{"formula": "Al2O3: α-Al2O3 with 3 H added, in charge state +1, structure 0541cd", "xc": "Our DFT code (PBEsol)", "energy relative to the starting structure [eV]": -2.50}
{"formula": "trigonal AgGeSb2Te5", "sg": "P3m1", "xc": "r2SCAN+D4", "density [g/cm³]": 6.79, "density of states at the Fermi energy [per eV per atom]": 0.42}
{"formula": "Cs2PtF6", "sg": "P-3m1", "xc": "DFT-r2SCAN", "clamped-ion permittivity ε_∞ computed with the r2SCAN functional": 2.45}
{"formula": "tetragonal ZrSiO4", "sg": "I41/amd", "case": "gap: HSE06, wavelength: 193, thickness: 500", "xc": "r2SCAN with independent particles and HSE06's gap, where absorption reaches 1 per μm", "remark": "by direct transitions alone, 0.32 eV above the indirect gap", "photon energy at which the absorption coefficient reaches 1 μm⁻¹ [eV]": 6.77}
{"formula": "orthorhombic Ca2Si", "xc": "r2SCAN+rVV10", "total magnetic moment per atom [μB per atom]": 0.0}
{"formula": "rhombohedral BaThIr7(0001)", "sg": "R-3m", "case": "alternative termination", "xc": "DFT-PBE", "surface energy γ [J/m2]": 0.8}
{"formula": "Al32Ga14B2N48:Sn at a strain of +1%", "xc": "VASP (PBEsol, Makov-Payne)", "depth of the (+/−) charge transition level [eV]": -0.229, "correlation energy (U) [eV]": 0.564}
{"formula": "tetragonal ZrIn3(001)", "sg": "I4/mmm", "xc": "r2SCAN+rVV10", "surface energy γ [J/m2]": 1.1}